Simulation summary

Formula & Symmetry & System & Theory & Remark & Result & experiment \\
\hline
GaAlN$_2$ & P4/mmm & (100) in-plane biaxial strain of -2% & PBEsol & - & volume 8.6 A^3/atom & - \\
LaSbS$_2$F$_2$ & Pmn2$_1$ & - & LDA & - & volume 17.7 A^3/atom & - \\
YOs$_2$GeAs & I4mm & - & HSE06 & - & density of electronic states g(E) within roughly 0.2 eV on either side of the Fermi level 0.290 states/eV per atom; G$_{Hill}$ 93.07 GPa; Young's modulus E in the Hill approximation 236.9 GPa; C$_{11}$ 317.5 GPa; C$_{12}$ 115.2 GPa; C$_{13}$ 104.8 GPa & - \\
NaAuHPS$_4$ & P1 & - & WC & - & formation enthalpy -0.37 eV atom⁻¹ & - \\
RbMgH$_2$F & P4/mmm & - & PBEsol & - & C$_{13}$ 28.06 GPa; C$_{33}$ 109.5 GPa; C$_{44}$ 43.03 GPa; ν$_{VRH}$ 0.187; longitudinal sound velocity v$_l$ (polycrystalline) 5.364 km s⁻¹; polycrystalline shear wave velocity 3.328 km s⁻¹ & - \\
Sr$_2$AsCl & R$\bar{3}$m & - & PET-OMat-S (machine-learned potential) & - & volume 32.0 A^3/atom & - \\
Ge$_3$CO$_8$ & C2 & - & r²SCAN & - & G$_{Hill}$ 19.11 GPa; Young's modulus E in the Hill approximation 50.65 GPa; ν$_{VRH}$ 0.325; longitudinal sound velocity v$_l$ (polycrystalline) 4.756 km s⁻¹; polycrystalline shear wave velocity 2.420 km s⁻¹ & - \\
MgHg$_3$SeTe$_3$ & R3m & - & HSEsol & - & calculated bandgap 0.33 eV & - \\
InGaAl2P4 & I-4 & - & PET-MAD-S 1.6 (machine-learned potential) & - & formation enthalpy -0.58 eV atom⁻¹ & - \\
MnAl & P4/mmm & - & LDA & without LO-TO splitting & ω$_{max}$(Γ) 357 cm^-1 & - \\
In$_4$GaP$_4$Sb & Imm2 & at a pressure of 3 GPa & PET-MAD-S 1.6 (machine-learned potential) & - & volume 25.0 A^3/atom & - \\
SrCaPt$_3$Zn & R3m & uniaxial strain ∥ [1$\bar{1}$00]: +1.5% & r²SCAN+SOC & - & volume 19.2 A^3/atom & - \\
ZrMo$_2$SiC$_4$ & P3m1 & (10$\bar{1}$0) in-plane biaxial strain of -0.5% & PET-OMat-S (machine-learned potential) & - & volume 12.9 A^3/atom & - \\
Pb$_4$CdTe$_5$ & R$\bar{3}$m & - & GFN1-xTB (tight binding) & - & C$_{44}$ 48.16 GPa; ν$_{VRH}$ 0.338; longitudinal sound velocity v$_l$ (polycrystalline) 3.623 km s⁻¹; polycrystalline shear wave velocity 1.791 km s⁻¹; elastic Debye temperature θ$_D$ 192.8 K & - \\
LiCuAl2Se4 & I-4 & - & optB88-vdW & - & formation enthalpy -0.95 eV atom⁻¹ & - \\
MnF3 & R-3c & on the lattice of CoF3 & PBEsol & - & maximum zone-centre vibrational frequency of the computational cell 539.4 cm^-1; largest single-site spin moment (m$_{max}$) 3.427 μB & unstrained MnF3 (monoclinic, C2/c): ordered moment 4 μB (for Mn, neutron diffraction) \\
La$_2$Ag$_2$Al & Immm & - & PBEsol & - & volume 24.6 A^3/atom & - \\
Hf$_2$H$_4$SeS$_3$ & Cm & - & LDA & doubtful: it includes the strain energy of another functional's geometry & ΔE$_{mix}$ vs. C2/m HfH$_2$Se$_2$ and C2/m HfH$_2$S$_2$ -0.327 meV/atom & - \\
LaInS$_2$ & P6$_3$/mmc & - & mBEEF & - & effective mass of electrons 0.74 m₀ & - \\
Ga$_4$PAsSb$_2$ & R3m & at a pressure of 6 GPa & PBEsol & - & density of electronic states g(E) within roughly 0.2 eV on either side of the Fermi level 0.028 states/eV per atom & - \\
Tl$_2$In$_2$Br$_5$Cl & P1 & - & PET-OMAD-S (machine-learned potential) & - & volume 34.5 A^3/atom & - \\
YCuGa$_2$Al$_4$ & P4/mmm & - & LDA & - & formation enthalpy -0.34 eV atom⁻¹ & - \\
Cs2MnCl4Br2 & I4/mmm & - & HSE06 & - & density 3.453 g/cm^3; mean distance to the closest neighbouring atom 2.651 Å; unit-cell parameter a 7.597 Å; lattice constant c 10.37 Å; mean distance d$_{avg}$ of the 12 nearest atoms from the Cs site 3.770 Å & - \\
LaRh$_2$In$_2$B & P4/mmm & at the lattice parameters of LaCo$_2$In$_2$B & HSE06 & without LO-TO splitting & ω$_{max}$(Γ) 472 cm^-1 & - \\
MgNa$_2$SnTe$_4$ & I$\bar{4}$ & at the lattice parameters of MgAg$_2$SnTe$_4$ & HISS+SOC & - & calculated bandgap 2.41 eV & - \\
MoTaCN & P31m & - & PBEsol & - & C$_{33}$ 703.7 GPa; C$_{44}$ 177.5 GPa; ν$_{VRH}$ 0.272; longitudinal sound velocity v$_l$ (polycrystalline) 6.924 km s⁻¹; polycrystalline shear wave velocity 3.875 km s⁻¹; elastic Debye temperature θ$_D$ 576.1 K & - \\
HfTiSi & P-62m & - & HISS & - & calculated bandgap 0.00 eV & - \\
SbTe$_5$ & P2/m & (001) in-plane biaxial strain of +3% & HSEsol & doubtful: the k-mesh, or the interpolation on it, may be too coarse & density of electronic states g(E) within roughly 0.2 eV on either side of the Fermi level 0.321 states/eV per atom & - \\
CsNO$_2$ & Cm & - & PBEsol & - & calculated E$_g$ (direct) 2.711 eV & - \\
Pb$_2$Ge$_3$ & Imma & - & PBEsol & - & volume 29.7 A^3/atom & - \\
PtAs$_2$O$_2$ & R$\bar{3}$m & at a pressure of 3 GPa & LDA & - & lowest q = 0 optical phonon frequency ν$_{opt}$ (minus sign if imaginary) 26.27 cm^-1 & - \\
AgIn$_3$ & P4/mmm & - & PET-OMat-S (machine-learned potential) & - & volume 24.4 A^3/atom & - \\